1. chromium(110) grown on zinc metatitanate (101̄4): r2SCAN+rVV10 (remark: this method failed a lab check: work of separation) work of separation 2.24 J/m²
2. MoSTe/bismuth oxyiodide vdW heterojunction: HSE06 with r2SCAN's spin-orbit shift (remark: unreliable, as it has next to no gap) calculated lower sheet's gap 2.01 eV, calculated upper sheet's gap 1.49 eV